Simulation summary

| Compound | Space group | Case | Functional | r2SCAN Boltzmann-transport lattice thermal conductivity κl along the best-conducting direction at 300 K [W/mK] | Directionally averaged lattice thermal conductivity κl at 300 K for a monoisotopic composition (Peierls–Boltzmann equation, r2SCAN) [W/mK] | Four-phonon contribution to the total scattering rate of heat-carrying phonons at 300 K (BTE, r2SCAN) [%] | Cutoff MFP giving half of the total lattice thermal conductivity at 300 K by the BTE with the r2SCAN meta-GGA [nm] | Lattice thermal conductivity along the a axis at 300 K from the Boltzmann transport equation with r2SCAN [W/mK] | κL along b at 300 K (r2SCAN, phonon BTE) [W/mK] |
|---|---|---|---|---|---|---|---|---|---|
| Ba3LaBi3 | #161 | temperature: 300 | r2SCAN | 0.99 | 0.95 | 10.4 | 12.9 | 0.92 | 0.92 |